Calculated properties

1. Fe3Al5 (space group P4/mmm): PBEsol (remark: without LO-TO splitting) maximum zone-center phonon frequency (no LO-TO splitting) 441 cm⁻¹